Calculated properties

Q: What does r2SCAN with semicore states give for an O atom (bonded to 1 In, 1 Ga and 1 Zn at 1.90 to 2.10 Å) in amorphous In-Ga-Zn-O (In:Ga:Zn = 1:4:1) (no defects, quench #8) (remark: such values missed their lab check; a learned potential made the glass)?
A: The ¹⁷O quadrupolar coupling constant C_Q is 5.27 MHz.

Q: What does LAK on r2SCAN geometries give for an O atom (bonded to 3 In and 1 Zn; 2.93 Å from the defect) at interstitial H (charge +1; as a hydroxyl; nearest metals In at 2.4 Å, In at 2.6 Å, Zn at 2.8 Å, In at 2.8 Å and In at 2.8 Å) in In-Zn-O in the amorphous phase (In:Zn at. ratio 5:1) (remark: such values missed their lab check; a learned potential made the glass)?
A: The ¹⁷O quadrupolar coupling constant C_Q is -1.33 MHz.

Task: estimate the r2SCAN result for an O atom (neighbours Ga at 1.85 Å (which has 5 O), Zn at 1.89 Å (4 O), Ga at 1.90 Å (5 O); 3.61 Å from the defect) at interstitial H (charge -1; as H on metal; nearest metals Zn at 1.7 Å, Ga at 1.7 Å, Zn at 2.7 Å, Zn at 3.0 Å and Zn at 3.1 Å) in amorphous Ga-Zn oxide (Ga:Zn = 1:2) (remark: such values missed their lab check; a learned potential made the glass; usually not the lowest form at this charge).
Answer: ¹⁷O quadrupolar coupling constant C_Q 3.85 MHz and quadrupole asymmetry parameter η 0.70

Task: estimate the LAK on r2SCAN geometries result for an O atom (bonded to 3 In and 1 Zn; 2.58 Å from the defect) at an O vacancy with one H 4.4 Å away (charge +1; as H on metal; the missing O was bonded to 2 Ga and 1 Zn; the metals nearest to the vacant site are Ga at 1.8 Å, Ga at 2.0 Å, Zn at 2.7 Å, Zn at 2.9 Å and Zn at 3.2 Å) in amorphous InGaZnO<sub>4</sub> quenched at 3 K/ps (remark: such values missed their lab check; a learned potential made the glass).
Answer: ¹⁷O quadrupolar coupling constant C_Q 1.71 MHz

Q: What does HSE06 on r2SCAN geometries give for an O atom (bonded to 3 Ga; 2.65 Å from the defect) at an O vacancy with one H 3.0 Å away (charge +1; as H on metal; the missing O was bonded to 2 In and 2 Ga; the metals nearest to the vacant site are In at 2.2 Å, Ga at 2.4 Å, Ga at 2.4 Å, In at 2.8 Å and Ga at 3.4 Å) in In-Ga-O in the amorphous phase (In:Ga at. ratio 1:1) (remark: such values missed their lab check; a learned potential made the glass)?
A: The ¹⁷O quadrupolar coupling constant C_Q is 4.53 MHz.

Q: What does r2SCAN with semicore states give for an O atom (bonded to 1 In and 3 Ga at 1.90 to 2.54 Å) in In-Ga-O in the amorphous phase (In:Ga at. ratio 1:2) (no defects, quench #6) (remark: such values missed their lab check; a learned potential made the glass)?
A: The ¹⁷O quadrupolar coupling constant C_Q is 2.85 MHz.

Q: What does r2SCAN give for an O atom (bonded to 3 In and 1 Ga; 2.72 Å from the defect) at an O vacancy holding two H (charge +2; as one H on metal and a hydroxyl; the missing O was bonded to 2 In and 1 Ga; nearest metals In at 2.0 Å, In at 2.1 Å, Ga at 2.8 Å, Ga at 3.0 Å and Ga at 3.4 Å) in amorphous In-Ga-Zn oxide (In:Ga:Zn = 3:2:1) (remark: such values missed their lab check; a learned potential made the glass; the sign means little, as η is near 1)?
A: The ¹⁷O quadrupolar coupling constant C_Q is 1.22 MHz and the quadrupole asymmetry parameter η is 0.90.

Task: estimate the HSE06 on r2SCAN geometries result for an O atom (bonded to 3 In; 3.59 Å from the defect) at interstitial H (charge -1; as H on metal; nearest metals In at 1.7 Å, In at 3.1 Å, In at 3.1 Å, In at 3.2 Å and In at 3.5 Å) in In<sub>2</sub>O<sub>3</sub> with an amorphous structure (remark: such values missed their lab check; a learned potential made the glass; usually not the lowest form at this charge; includes a lasting rearrangement of the glass).
Answer: ¹⁷O quadrupolar coupling constant C_Q 6.03 MHz

Q: What does r2SCAN with semicore states give for an O atom (bonded to 4 In at 2.15 to 2.28 Å) in In-Ga-O in the amorphous phase (In:Ga at. ratio 3:1) (no defects, quench #6) (remark: such values missed their lab check; a learned potential made the glass)?
A: The ¹⁷O quadrupolar coupling constant C_Q is 2.98 MHz.

Task: estimate the LAK on r2SCAN geometries result for an O atom (bonded to 1 In and 3 Ga at 1.93 to 2.41 Å) in amorphous In-Ga-Zn-O (In:Ga:Zn = 3:1:1) (no defects, quench #7) (remark: such values missed their lab check; a learned potential made the glass; the sign means little, as η is near 1).
Answer: ¹⁷O quadrupolar coupling constant C_Q -1.98 MHz

Task: estimate the r2SCAN result for an O atom (bonded to 1 In, 1 Ga and 1 Zn; 3.77 Å from the defect) at an O vacancy (charge 0; the missing O was bonded to 2 In and 2 Zn; nearest metals In at 1.8 Å, In at 1.9 Å, Zn at 2.0 Å, Zn at 2.6 Å and Ga at 3.7 Å) in amorphous In-Ga-Zn-O (In:Ga:Zn = 5:1:6) (remark: such values missed their lab check; a learned potential made the glass).
Answer: ¹⁷O quadrupolar coupling constant C_Q 3.79 MHz and quadrupole asymmetry parameter η 0.60

Q: What does r2SCAN give for an O atom (bonded to 1 In and 3 Zn; 3.64 Å from the defect) at interstitial H (charge -1; as a hydroxyl; nearest metals Zn at 2.3 Å, In at 2.4 Å, Zn at 2.5 Å, Zn at 2.6 Å and In at 3.1 Å) in In-Zn-O in the amorphous phase (In:Zn at. ratio 1:2) (remark: such values missed their lab check; a learned potential made the glass; it may ionize in a larger cell; metals trap two of the electrons, and in HSE06 such forms are almost never as stable as charge +1; includes a lasting rearrangement of the glass)?
A: The ¹⁷O quadrupolar coupling constant C_Q is -1.50 MHz and the quadrupole asymmetry parameter η is 0.87.